Q: What does harmonic transition-state theory on optB88-vdW//rev-vdW-DF2 give for the reaction CH3N(C)CH* → CH3NC* + CH* on Co(0001) (remark: the same calculation in rev-vdW-DF2 missed its lab check on barriers)?
A: The decadic logarithm of the forward rate coefficient in s⁻¹ at 200 °C is 9.3, the decadic logarithm of the forward rate coefficient in s⁻¹ at 300 °C is 10.0, the decadic logarithm of the forward rate coefficient in s⁻¹ at 400 °C is 10.5 and the log10 of the reverse rate constant in s⁻¹ at 300 °C, per site at unit coverages is 2.2.

Q: What does HSE06 ΔSCF on r²SCAN+rVV10 geometries give for a Si atom (in ClH7HfN3Si; bonded to 2 H, 2 N and Cl) of the adsorbed product of the step Hf-N-H* + SiH2Cl2 → Hf-N-SiH2Cl* + HCl (earlier: HfCl4 binds at N-H and loses Cl as HCl, then NH3 replaces the grafted group's Cl with NH2, releasing HCl (three times)) on β-Si3N4(0001) with 6.0 NH2 and 6.0 NH per nm² (coverage 0.67 per nm²) (remark: not checked against measurements; the product may have lower forms)?
A: The chemical shift of the silicon 2p3/2 binding energy relative to Si with 2 H and 2 Cl neighbours in SiH2Cl2 vapour is -4.81 eV.

Task: estimate the RPBE result for Re on Ru's site next to a vacancy of Ru in hcp Ru (P63/mmc) (in the lowest form on its migration path) (remark: a rival form or path lies close; the same calculation in PBEsol missed its lab check).
Answer: lowest principal elastic dipole moment (positive sign: defect expands the lattice) -5.8 eV, second-largest principal component of the elastic dipole tensor (positive if the defect expands the lattice) -5.4 eV and maximum eigenvalue of the elastic dipole tensor Pij (positive = expansive) -5.3 eV

Task: estimate the HSE06 on r²SCAN geometries result for a Ga atom (bonded to 6 O; 3.73 Å from the defect) at an O vacancy holding one H (charge +1; as H on metal; the missing O was bonded to 1 In, 1 Ga and 1 Zn; nearest metals Ga at 1.7 Å, Zn at 2.1 Å, In at 2.3 Å, Zn at 2.8 Å and Zn at 3.0 Å) in non-crystalline InGaZnO4 (remark: such values missed their lab check; a learned potential made the glass).
Answer: C_Q(⁷¹Ga) 9.6 MHz

Task: estimate the HSE06 + Boltzmann transport with a constant relaxation time result for Zr2Ag (No. 139) (r2SCAN structure) (remark: the same calculation in r2SCAN missed its lab check on Hall coefficients for a constant mean free path; the mean Hall coefficient's sign depends on the scattering that is assumed).
Answer: ordinary low-field Hall coefficient RH for B ∥ a at 295 K (negative for electrons) 7.02 ×10⁻¹⁰ m³/C, weak-field ordinary Hall constant at 295 K for a c-axis field (positive if hole-like) 1.93 ×10⁻¹⁰ m³/C and ordinary Hall coefficient R0 in the weak-field limit at 295 K, averaged over directions (negative for electron-like carriers) 5.32 ×10⁻¹⁰ m³/C

Q: What does RPBE-D3//r²SCAN+rVV10 give for AlMe2Cl adsorbed on fluorinated monoclinic HfO2(001), with 7.6 bridging F per nm² (coverage 0.95 per nm², intact) (remark: not checked against measurements; one of several forms of this termination; the surface is metastable, as it has a lower form)?
A: The binding energy relative to ½ (Me2AlCl)2 in the gas phase (negative = more stable than the free molecule) is -1.05 eV.

Q: What does rev-vdW-DF2 give for an ordered monolayer of the sulfonic acid C8H18O3S (R-SO3H → RSO3* + ½ H2, R = octyl) on bare Mo(110) (4.09 molecules per nm², 2 per cell) (remark: this kind of calculation missed its lab check)?
A: The d_SAM (top uncoated-surface atom to top adsorbate atom, excl. H) is 10.9 Å.

Q: What does r²SCAN+rVV10 give for the etch step (*O)3ZrF + H2O(g) → (*O)2ZrF(OH)···*OH (H2O adding across the Zr-O back bond; Zr in place of the reacting Si atom) on single-silanol-terminated (101) surface of α-cristobalite SiO2 with a hydroxyl density of 4.9 nm⁻² (1.63 nm² cell)?
A: The product Zr-O bond length (new bond) is 2.02 Å and the product O-H bond length (new bond) is 0.99 Å.

Q: What does binary-encounter-Bethe (BEB) theory on Hartree-Fock orbitals with an ωB97M-V threshold give for gaseous GeMe(OMe) (name: methoxo(methyl)germanium) (remark: not checked against measurements)?
A: The Maxwellian EII rate coefficient at kT_e = 2 eV is 4.3e-16 m³/s, the Maxwellian EII rate coefficient at kT_e = 3 eV is 2.8e-15 m³/s, the Maxwellian EII rate coefficient at kT_e = 5 eV is 1.6e-14 m³/s and the Maxwellian EII rate coefficient at kT_e = 10 eV is 7.8e-14 m³/s.

Q: What does rev-vdW-DF2 give for a bilayer of H-MoSTe (Te-Mo-S from the bottom) on MoSe2 midway between AbA BaB and AbA CbC stacking (sites lettered from the bottom, anions in capitals, strained to a common lattice) (remark: not checked against measurements; sensitive to the choice of valence shells)?
A: The energy difference ΔE with respect to the AbA BaB stacking order is 33.69 meV per unit cell and the distance from the top atomic plane of the lower layer to the bottom atomic plane of the upper layer is 3.505 Å.

Task: estimate the optB88-vdW//rev-vdW-DF2 result for the reaction H2* → 2 H* on Al/Ni-terminated NiAl(110) precovered with 7.5 Cl per nm² (0.94 nm² cell) (remark: the same calculation in rev-vdW-DF2 missed its lab check on clean surfaces' barriers).
Answer: activation energy from the adsorbed reactant 0.12 eV, reverse reaction barrier with respect to separately adsorbed products 0.61 eV and energy of the activated complex relative to the reactant in the gas phase 0.00 eV

Q: What does RPBE give for Cd diffusion within the Σ5 symmetric tilt grain boundary with (210) boundary plane and [001] tilt axis in fcc Cu (remark: the same calculation in r2SCAN missed its lab check; may depend on the cell's width)?
A: The activation energy in the easiest direction minus the bulk value is -0.31 eV and the ΔQ + E_seg for the direction of lowest activation energy, with ΔQ = Qgb − Q_bulk is -1.06 eV.